LaMn4Se8 (R-3m) by AM05 → density of states N(E) averaged over approximately EF ± 0.4 eV 0.735 states/eV per atom, DOS spin polarization near EF -38.73 %, largest local spin magnetic moment μ_spin 2.461 μ_B
NbMo3Se4Te4 (P3m1), I substituting for Te (site 2 of 4), 6.25% I by rVV10 → density of states N(E) averaged over approximately EF ± 0.4 eV 0.287 states/eV per atom
B2Ta3 (P4/mbm) by DFT (LDA) → density of states N(E) averaged over approximately EF ± 0.4 eV 0.283 states/eV per atom
ordered ScMnSi0.75Ge0.25 (Pm) by DFT-HSE06 → density of states N(E) averaged over approximately EF ± 0.4 eV 0.382 states/eV per atom, DOS spin polarization near EF -59.10 %, largest local spin magnetic moment μ_spin 4.163 μ_B, ScMnSi–ScMnGe mixing energy (Pnma endmembers as reference) -0.579 meV per atom
AuSb3Se3 (P2_1/m), substitutional Si on the Sb site (next to 2 Au and 3 Se), 1 in 12 by OFR2 → density of states N(E) averaged over approximately EF ± 0.4 eV 0.342 states/eV per atom
CrFe3Nb2 (P6_3/mmc), substitutional Hf on the Nb site, 1 in 12 by DFT-r2SCAN (remark: doubtful) → density of states N(E) averaged over approximately EF ± 0.4 eV 0.954 states/eV per atom, DOS spin polarization near EF 1.75 %, net spin magnetic moment per cell 33.42 μ_B, largest local spin magnetic moment μ_spin 2.505 μ_B
Cu7O12Y (Im-3), neutral native O interstitial, 40-atom cell by DFT-HSE06 → density of states N(E) averaged over approximately EF ± 0.4 eV 0.223 states/eV per atom
S2TaTe2Zr (P3m1) by HSE06+D3(BJ) → density of states N(E) averaged over approximately EF ± 0.4 eV 0.379 states/eV per atom
IrRuRh3Pt2 (Cm) by DFT-PBEsol → density of states N(E) averaged over approximately EF ± 0.4 eV 1.262 states/eV per atom, G_Hill 172.5 GPa, Hill-averaged Young's modulus 437.4 GPa, maximum zone-centre vibrational frequency of the computational cell 221.5 cm^-1, Ru2Rh3Pt2–Ir2Rh3Pt2 mixing energy (C2/m endmembers as reference) -4.607 meV per atom, isotropic Poisson ratio (VRH) 0.268
hexagonal zirconium monoxide, substitutional Rh on the Zr site (6-fold site), 1 in 18 by HSEsol → density of states N(E) averaged over approximately EF ± 0.4 eV 0.128 states/eV per atom
NbO4V (I-4m2), substitutional Sn on the Nb site, 20% Sn by MS-B86bl → density of states N(E) averaged over approximately EF ± 0.4 eV 0.312 states/eV per atom, DOS spin polarization near EF 97.17 %, net spin magnetic moment per cell 9 μ_B, largest local spin magnetic moment μ_spin 1.831 μ_B
Pt14RhW (P4/mmm) by GAM → density of states N(E) averaged over approximately EF ± 0.4 eV 1.278 states/eV per atom
Au4BiIn7 (P-43m), neutral In vacancy (site 3 of 3), 24-atom cell by SOGGA → density of states N(E) averaged over approximately EF ± 0.4 eV 0.346 states/eV per atom
Zr6AuGa (Pm-3) by r2SCAN+D3(BJ)-ATM → density of states N(E) averaged over approximately EF ± 0.4 eV 0.848 states/eV per atom
CuHfPd2 (Pmmn), substitutional Nb on the Hf site, 1 in 8 by HSEsol → density of states N(E) averaged over approximately EF ± 0.4 eV 0.312 states/eV per atom
Al2NiRu2 (I4mm), neutral Ni on the Al site (14-fold site), 25-atom cell by HSEsol → density of states N(E) averaged over approximately EF ± 0.4 eV 0.685 states/eV per atom
AlC3Nb4 MAX phase, substitutional Cd on the Al site, 25% Cd by DFT-r2SCAN → density of states N(E) averaged over approximately EF ± 0.4 eV 0.302 states/eV per atom
Ir4NbV3 (I4/mmm) by DFT-r2SCAN → density of states N(E) averaged over approximately EF ± 0.4 eV 0.991 states/eV per atom
MgPt7 (Fm-3m) by r2SCAN+SOC → density of states N(E) averaged over approximately EF ± 0.4 eV 0.939 states/eV per atom
LiZr3 (I4/mmm) by vdW-DF2 → density of states N(E) averaged over approximately EF ± 0.4 eV 1.085 states/eV per atom
N5TaTi2W2 (P3m1), substitutional P on the N site (next to 3 Ta and 3 Ti), 1 in 20 by DFT-r2SCAN → density of states N(E) averaged over approximately EF ± 0.4 eV 0.402 states/eV per atom
GaGe3Mn4 (R3), neutral Ge vacancy, 32-atom cell by DFT (LDA) → density of states N(E) averaged over approximately EF ± 0.4 eV 0.768 states/eV per atom, DOS spin polarization near EF -8.54 %
Ga6Nd (P4/nbm), substitutional Lu on the Nd site, 1 in 4 by DFT-PBEsol → density of states N(E) averaged over approximately EF ± 0.4 eV 0.857 states/eV per atom, DOS spin polarization near EF 69.90 %, net spin magnetic moment per cell 10.27 μ_B, largest local spin magnetic moment μ_spin 3.268 μ_B
BiFe2O6Sn (R3), substitutional Ir on the Fe site (3-fold site), 1 in 8 by BEEF-vdW (remark: not the ground state) → density of states N(E) averaged over approximately EF ± 0.4 eV 0.374 states/eV per atom, DOS spin polarization near EF -92.18 %, net spin magnetic moment per cell 31 μ_B, largest local spin magnetic moment μ_spin 3.832 μ_B
AsPt5Zn (P4/mmm), substitutional P on the As site, 1 in 4 by DFT-HSE06 → density of states N(E) averaged over approximately EF ± 0.4 eV 0.330 states/eV per atom
OSc6Sn2 (P-3m1), neutral interstitial H atom, 27-atom cell by DFT-r2SCAN → density of states N(E) averaged over approximately EF ± 0.4 eV 1.018 states/eV per atom
Ag2Ba8PtRh (P2/m), neutral Rh on the Ag site, 24-atom cell by DFT-PBEsol → density of states N(E) averaged over approximately EF ± 0.4 eV 0.623 states/eV per atom
La4Rh3 (I-43d), neutral native Rh interstitial, 28-atom cell by DFT-r2SCAN (remark: doubtful: the average over energy may be far from the value at the Fermi level itself, and can even change the other way) → density of states N(E) averaged over approximately EF ± 0.4 eV 0.567 states/eV per atom
Mn2NiPdSb2 (R3m), substitutional vanadium on the Mn site (4-fold site), under +2% of biaxial strain in the (0001) plane ({111} on the underlying cubic axes), 25% V by rSCAN → density of states N(E) averaged over approximately EF ± 0.4 eV 0.397 states/eV per atom, DOS spin polarization near EF 63.43 %, net spin magnetic moment per cell 14.38 μ_B, largest local spin magnetic moment μ_spin 4.062 μ_B
Co9Hf2Zr (C2/m), neutral Co vacancy (site 3 of 3), 36-atom cell by DFT-r2SCAN → density of states N(E) averaged over approximately EF ± 0.4 eV 0.996 states/eV per atom, DOS spin polarization near EF -47.19 %, net spin magnetic moment per cell 32.49 μ_B, largest local spin magnetic moment μ_spin 1.868 μ_B
Al3Cu3Ni2 (P-62m), substitutional Ga on the Al site, 1 in 9 by DFT-r2SCAN → density of states N(E) averaged over approximately EF ± 0.4 eV 0.292 states/eV per atom
Sc5PSe4 (I4/m), I substituting for Se, 1 in 12 by DFT-PBEsol → density of states N(E) averaged over approximately EF ± 0.4 eV 0.523 states/eV per atom